OFR2 predicts that Fe2RuCa2BaO9 [P3m1] (remark: doubtful: it includes the strain energy of another functional's geometry) has an energy of mixing from Ba3RuFe2O9 and Ca3RuFe2O9 in the P-3m1 structure of 9.853 meV/atom.